Simulation summary

With r2SCAN+rVV10 with HSE06 band edges, we obtain for SrHBr(001) on Gd₂O₃(110) (remark: 4f levels left out) a barrier height for holes going from SrHBr to Gd₂O₃ of -0.348 eV and a barrier height for electrons going from Gd₂O₃ to SrHBr of -0.963 eV. Calculations on I-42d ZnSnP2(100) on P4/nmm LaSF(001) with r2SCAN+rVV10 with HSE06 band edges yield a barrier height for holes going from ZnSnP₂ to LaSF of 1.17 eV and a barrier height for electrons going from LaSF to ZnSnP₂ of 0.533 eV. Calculations on TeO₂(110) on HfSe₂(0001) with r2SCAN+rVV10 with HSE06 band edges yield a barrier height for holes going from TeO₂ to HfSe₂ of -0.336 eV and a barrier height for electrons going from HfSe₂ to TeO₂ of 2.79 eV. Calculations on Bi₂Al₄O₉(010) on Bi₂SiO₅(100) with r2SCAN+rVV10 with HSE06 band edges yield a barrier height for holes going from Bi₂Al₄O₉ to Bi₂SiO₅ of -0.967 eV and a barrier height for electrons going from Bi₂SiO₅ to Bi₂Al₄O₉ of -0.845 eV.